First-principles data

Crystal; Method; Result
Al substituting for Ge in plane 1 at the interface of amorphous Ti₀.₃₃(Si,Ge)0.67 on Si₀.₅Ge₀.₅ (site 3, with 2 Ti, 1 Ge and 2 Si neighbors, sample 3); PET-MAD (a learned potential, unrelaxed); E_seg relative to the bulk -0.114 eV
substitutional gallium impurity at the a-Ti₀.₅₀(Si,Ge)0.50-on-Si₀.₅Ge₀.₅ contact (sample 13, atomic plane 1, Si site 1, first shell of 2 Ge and 2 Si); a tunnelling model on r2SCAN (VASP, relaxed); base-10 logarithm of the contact resistivity in Ω·cm² -9.09
In for Si in plane 2 (site 2, with 4 Si as neighbours) at a contact of amorphous Ti0.50Si0.50 on Si, sample 4; PET-MAD (a learned potential, unrelaxed); E_seg relative to the bulk -0.457 eV
Σ3(112) grain boundary in Cu with C in hole 1 and S for its roomy atom and its tight atom taken out; r2SCAN (our DFT code, relaxing); "segregation energy per point defect -0.61 eV; grain-boundary energy γGB -0.00797 J/m²; grain-boundary free volume 1.63 Å; RA 1.321 fΩ m²"
P migration in charge state +1 along the Si⁰–Si²⁺–O path at the Si(001)/SiO₂ interface (model A, entry 50, Si–Si bond length 2.35 Å, Si–O–Si bond angle 148°); PET-MAD (a learned potential); "E_form vs. the atom in crystalline Si and a host of equal charge 2.52 eV; migration barrier 1.50 eV"
a Σ5(310) grain boundary in Mo with Si in hole 1 and Cl for its roomy atom; PET-MAD (a learned potential); "segregation energy per point defect -1.15 eV; grain-boundary energy γGB -0.714 J/m²; grain-boundary free volume 1.97 Å"
substitutional C on Si site 2 (2 Ti, 1 Ge and 2 Si neighbors) in the amorphous Ti₀.₃₃(Si,Ge)0.67 contact layer on Si₀.₅Ge₀.₅ (sample 2); r2SCAN meta-GGA; "dopant-induced volume change -13.5 Å³; energy change remaining after removal of the dopant 0.00017 eV; magnitude of the irreversible volume change left after dopant removal 0.050 Å³"
combined attack of HF and CH₃OH on HF₂Si–OH; OrbMol (a learned potential, on PBE0 structures); "reaction barrier height ΔE‡ -0.324 eV; ΔEr -0.338 eV"
O adlayer on a monolayer Ir film atop Pt on Pd(111) under an imposed strain of +4%; PET-MAD (a learned potential); "E_ads(O) at 1/4 ML -3.66 eV; differential Ead of O (θ from 1/4 to 1/2 ML) -2.70 eV; differential Ead of O (θ from 1/2 to 1 ML) -2.04 eV; vertical vibrational frequency of oxygen at a coverage of 1/4 monolayer 385 cm^-1"
B for Si in plane 4 (site 1, with 2 Ge and 2 Si as neighbours) at a contact of amorphous Ti0.50(Si,Ge)0.50 on Si0.5Ge0.5, sample 14; r2SCAN meta-GGA; "dopant-induced volume change -11.3 Å³; energy change remaining after removal of the dopant 0.00065 eV; magnitude of the irreversible volume change left after dopant removal 0.13 Å³"
Si migration along CH₂–Si⁴⁺–O (CH₂ substituting for O) at the Si(001)/SiO₂ interface (model A, around site 19, Si–O–Si angles 144° and 155°); PET-MAD (a learned potential); "defect formation energy E_form, taking the atom in crystalline silicon as the reference 3.39 eV; hop reaction energy (EFS − EIS) 0.733 eV"
lead diffusing via Si⁰–Si³⁺–O at the SiO₂/Si(001) interface strained by +4.2% (model A, entry 5: d(Si–Si) = 2.33 Å, ∠Si–O–Si = 131°); HSE06 (VASP, on a learned potential's structure); "defect formation energy E_form, taking the atom in crystalline silicon as the reference 2.19 eV; hop reaction energy (EFS − EIS) 1.26 eV"
second configuration of the Cu Σ17(410) GB; LDA (VASP, on a learned potential's structure); grain-boundary energy γGB 1.39 J/m²
Si hopping along Si⁰-Sn(for Si¹⁺)-O at a Si(110)/SiO2 interface, model A (entry 28: Si-Si 2.37 Å, Si-O-Si 143°) at -0.1% strain; PET-MAD (a learned potential); "defect formation energy E_form, taking the atom in crystalline silicon as the reference 2.46 eV; hop reaction energy (EFS − EIS) 0.170 eV"
Se for Si in the film (site 10, with 7 Ti and 2 Si as neighbours) at a contact of amorphous Ti0.50Si0.50 on Si, sample 8; a tunnelling model on r2SCAN (VASP, relaxed); base-10 logarithm of the contact resistivity in Ω·cm² -9.19
Co Σ11(113) grain boundary with N at interstitial site 1 and Si substituted at the tight site (2-fold supercell); PET-OMATPES (a learned potential); "segregation energy per point defect -0.259 eV; grain-boundary energy γGB 0.188 J/m²; grain-boundary free volume 0.805 Å"